Computed values

* bixbyite In2O3, Sn_In-V_In complex, charge -1, spin 1/2, on the In site with 6 O at a mean 2.18 Å and the In site with 6 O at a mean 2.19 Å, about C1 symmetry, nucleus: In with 6 O at 2.11 to 2.24 Å, 2.23 Å from the atom with the most spin: PBEsol on HSE06 geometries (remark: this charge is never the stable one; the isotropic part lacks core polarization) indium-115 isotropic HFC constant -126 MHz, ¹¹⁵In anisotropic HF coupling A_aniso (A∥ = A_iso + 2A_aniso) 0.80 MHz